Relaxed structures from a DFT study of the asymmetric 55.9° tilt grain boundary about [110], (-1 1 11)/(-7 7 5) in fcc Cu

They can include metastable forms and reference structures, such as a clean host or a free molecule. Learned potentials proposed many of the starting structures, and made any amorphous part.

A form of the boundary (Cu282), relaxed in r2SCAN:
282
Lattice="7.5851 0 -0.0012 1.2642 14.0205 -0.0003 2.4036 2.9994 30.6723" pbc="T T T"
Cu 1.893 5.753 0.165
Cu 4.422 5.753 0.165
Cu 6.95 5.753 0.165
Cu 1.889 3.244 0.491
Cu 4.418 3.244 0.491
Cu 6.946 3.244 0.491
Cu 1.893 0.743 0.81
Cu 4.422 0.743 0.81
Cu 6.95 0.743 0.81
Cu 3.163 12.262 1.122
Cu 5.692 12.262 1.122
Cu 8.22 12.262 1.122
Cu 3.167 9.75 1.443
Cu 5.696 9.75 1.443
Cu 8.224 9.75 1.443
Cu 3.167 7.233 1.771
Cu 5.695 7.233 1.771
Cu 8.223 7.233 1.771
Cu 0.627 4.721 2.106
Cu 3.155 4.721 2.106
Cu 5.683 4.721 2.106
Cu 0.622 2.223 2.432
Cu 3.15 2.222 2.433
Cu 5.679 2.222 2.432
Cu 1.895 13.748 2.744
Cu 4.423 13.748 2.744
Cu 6.952 13.747 2.744
Cu 1.898 11.242 3.045
Cu 4.427 11.242 3.045
Cu 6.955 11.241 3.045
Cu 1.911 8.718 3.368
Cu 4.44 8.718 3.368
Cu 6.968 8.718 3.368
Cu 1.903 6.2 3.708
Cu 4.432 6.199 3.708
Cu 6.96 6.2 3.708
Cu 1.877 3.695 4.056
Cu 4.405 3.694 4.056
Cu 6.934 3.694 4.056
Cu 1.887 1.204 4.378
Cu 4.415 1.203 4.378
Cu 6.944 1.204 4.378
Cu 3.163 12.724 4.667
Cu 5.691 12.724 4.667
Cu 8.22 12.724 4.667
Cu 3.158 10.214 4.953
Cu 5.687 10.214 4.953
Cu 8.215 10.214 4.953
Cu 3.207 7.688 5.296
Cu 5.735 7.688 5.296
Cu 8.264 7.688 5.296
Cu 3.134 5.176 5.657
Cu 5.663 5.176 5.657
Cu 8.191 5.176 5.657
Cu 3.131 2.674 6.02
Cu 5.659 2.673 6.02
Cu 8.187 2.674 6.02
Cu 1.9 14.19 6.311
Cu 4.428 14.19 6.311
Cu 6.956 14.19 6.311
Cu 1.901 11.69 6.579
Cu 4.43 11.69 6.579
Cu 6.958 11.69 6.579
Cu 1.872 9.206 6.862
Cu 4.4 9.206 6.862
Cu 6.929 9.206 6.862
Cu 2.083 6.706 7.26
Cu 4.612 6.705 7.26
Cu 7.14 6.705 7.26
Cu 1.556 4.19 7.687
Cu 4.084 4.188 7.687
Cu 6.612 4.189 7.687
Cu 2.166 1.609 8.023
Cu 4.694 1.608 8.023
Cu 7.223 1.608 8.023
Cu 2.874 13.13 8.301
Cu 5.402 13.129 8.301
Cu 7.931 13.129 8.301
Cu 3.507 10.725 8.62
Cu 6.035 10.724 8.62
Cu 8.563 10.724 8.62
Cu 2.495 8.511 9.054
Cu 5.024 8.511 9.054
Cu 7.552 8.511 9.054
Cu 3.669 6.384 9.424
Cu 6.198 6.384 9.424
Cu 8.726 6.384 9.424
Cu 2.517 4.322 9.841
Cu 5.045 4.322 9.841
Cu 7.574 4.322 9.841
Cu 1.167 2.242 10.088
Cu 3.695 2.242 10.087
Cu 6.223 2.242 10.088
Cu 3.807 14.12 10.271
Cu 6.336 14.12 10.271
Cu 8.864 14.12 10.271
Cu 2.409 11.903 10.507
Cu 4.937 11.903 10.507
Cu 7.465 11.903 10.507
Cu 3.729 9.703 10.905
Cu 6.257 9.703 10.905
Cu 8.785 9.703 10.905
Cu 2.453 7.523 11.327
Cu 4.981 7.523 11.327
Cu 7.51 7.523 11.327
Cu 3.741 5.381 11.737
Cu 6.27 5.381 11.737
Cu 8.798 5.381 11.737
Cu 2.462 3.217 12.056
Cu 4.99 3.217 12.056
Cu 7.519 3.217 12.056
Cu 2.483 15.064 12.274
Cu 5.011 15.064 12.274
Cu 7.54 15.064 12.274
Cu 3.715 12.888 12.49
Cu 6.244 12.888 12.49
Cu 8.772 12.888 12.49
Cu 2.458 10.73 12.817
Cu 4.987 10.73 12.817
Cu 7.515 10.73 12.817
Cu 3.725 8.576 13.217
Cu 6.253 8.576 13.217
Cu 8.782 8.576 13.217
Cu 2.468 6.426 13.633
Cu 4.996 6.426 13.633
Cu 7.524 6.426 13.633
Cu 3.731 4.259 13.983
Cu 6.26 4.259 13.983
Cu 8.788 4.259 13.983
Cu 2.469 2.074 14.244
Cu 4.998 2.073 14.244
Cu 7.526 2.074 14.244
Cu 2.459 13.904 14.468
Cu 4.987 13.904 14.468
Cu 7.516 13.904 14.468
Cu 3.724 11.734 14.757
Cu 6.252 11.734 14.757
Cu 8.78 11.734 14.757
Cu 2.462 9.581 15.13
Cu 4.99 9.581 15.13
Cu 7.519 9.581 15.13
Cu 3.729 7.439 15.543
Cu 6.258 7.439 15.543
Cu 8.786 7.439 15.543
Cu 2.468 5.286 15.916
Cu 4.996 5.286 15.916
Cu 7.524 5.286 15.916
Cu 3.732 3.115 16.205
Cu 6.261 3.115 16.205
Cu 8.789 3.115 16.205
Cu 3.722 14.946 16.429
Cu 6.25 14.946 16.429
Cu 8.779 14.946 16.429
Cu 2.46 12.761 16.69
Cu 4.988 12.761 16.69
Cu 7.517 12.761 16.69
Cu 3.724 10.594 17.04
Cu 6.252 10.594 17.039
Cu 8.78 10.594 17.039
Cu 2.466 8.444 17.456
Cu 4.995 8.444 17.456
Cu 7.523 8.444 17.456
Cu 3.733 6.29 17.855
Cu 6.261 6.29 17.855
Cu 8.79 6.29 17.856
Cu 2.476 4.132 18.183
Cu 5.004 4.132 18.183
Cu 7.533 4.132 18.183
Cu 3.708 1.955 18.398
Cu 6.237 1.956 18.398
Cu 8.765 1.956 18.398
Cu 3.729 13.802 18.617
Cu 6.258 13.802 18.617
Cu 8.786 13.802 18.617
Cu 2.45 11.639 18.935
Cu 4.978 11.639 18.935
Cu 7.507 11.639 18.935
Cu 3.738 9.497 19.346
Cu 6.267 9.497 19.346
Cu 8.795 9.497 19.346
Cu 2.463 7.317 19.768
Cu 4.991 7.317 19.768
Cu 7.519 7.316 19.768
Cu 3.783 5.117 20.166
Cu 6.311 5.117 20.166
Cu 8.839 5.117 20.166
Cu 2.384 2.9 20.402
Cu 4.912 2.9 20.402
Cu 7.441 2.9 20.402
Cu 5.025 14.778 20.585
Cu 7.553 14.778 20.585
Cu 10.081 14.778 20.585
Cu 3.674 12.698 20.831
Cu 6.203 12.698 20.831
Cu 8.731 12.698 20.831
Cu 2.522 10.636 21.249
Cu 5.05 10.636 21.249
Cu 7.579 10.636 21.249
Cu 3.696 8.508 21.619
Cu 6.224 8.508 21.619
Cu 8.753 8.508 21.619
Cu 2.685 6.295 22.053
Cu 5.213 6.295 22.053
Cu 7.741 6.295 22.053
Cu 3.317 3.89 22.372
Cu 5.846 3.891 22.372
Cu 8.374 3.89 22.372
Cu 4.025 15.411 22.649
Cu 6.554 15.412 22.65
Cu 9.082 15.411 22.65
Cu 4.636 12.831 22.986
Cu 7.164 12.831 22.986
Cu 9.692 12.83 22.986
Cu 4.108 10.314 23.413
Cu 6.636 10.315 23.413
Cu 9.165 10.314 23.413
Cu 4.32 7.814 23.811
Cu 6.848 7.814 23.811
Cu 9.376 7.814 23.811
Cu 4.29 5.329 24.093
Cu 6.818 5.329 24.094
Cu 9.347 5.329 24.093
Cu 4.292 2.83 24.362
Cu 6.82 2.83 24.361
Cu 9.348 2.83 24.362
Cu 3.061 14.346 24.653
Cu 5.589 14.346 24.653
Cu 8.117 14.346 24.653
Cu 3.057 11.844 25.016
Cu 5.585 11.844 25.015
Cu 8.114 11.844 25.015
Cu 2.984 9.332 25.377
Cu 5.513 9.332 25.377
Cu 8.041 9.332 25.377
Cu 3.033 6.806 25.72
Cu 5.561 6.806 25.72
Cu 8.09 6.806 25.72
Cu 3.028 4.295 26.006
Cu 5.557 4.295 26.006
Cu 8.085 4.295 26.006
Cu 4.304 15.816 26.295
Cu 6.833 15.816 26.295
Cu 9.361 15.816 26.295
Cu 4.314 13.325 26.617
Cu 6.843 13.325 26.617
Cu 9.371 13.325 26.617
Cu 4.288 10.82 26.965
Cu 6.816 10.82 26.965
Cu 9.345 10.82 26.965
Cu 4.28 8.302 27.305
Cu 6.809 8.302 27.305
Cu 9.337 8.302 27.305
Cu 4.293 5.778 27.628
Cu 6.821 5.778 27.628
Cu 9.35 5.778 27.628
Cu 4.296 3.272 27.929
Cu 6.825 3.272 27.929
Cu 9.353 3.272 27.929
Cu 5.569 14.797 28.24
Cu 8.098 14.797 28.24
Cu 10.626 14.797 28.24
Cu 5.565 12.298 28.567
Cu 8.093 12.298 28.567
Cu 10.621 12.298 28.567
Cu 3.025 9.787 28.902
Cu 5.553 9.787 28.901
Cu 8.081 9.787 28.902
Cu 3.024 7.27 29.23
Cu 5.552 7.269 29.23
Cu 8.081 7.269 29.23
Cu 3.028 4.757 29.551
Cu 5.556 4.757 29.55
Cu 8.085 4.757 29.551
Cu 4.298 16.277 29.863
Cu 6.826 16.277 29.863
Cu 9.355 16.277 29.863
Cu 4.302 13.775 30.182
Cu 6.83 13.775 30.182
Cu 9.359 13.775 30.182
Cu 4.298 11.266 30.508
Cu 6.826 11.267 30.508
Cu 9.355 11.267 30.508
